Calculated properties

B$_{2}$NP [P$\bar{4}$m2], (001)-plane biaxial strain: +2%, cell clamped out of plane | GGA-PBEsol | strain-induced change in total energy 11.16 meV per atom | average in-plane stress (tensile positive) 10.23 GPa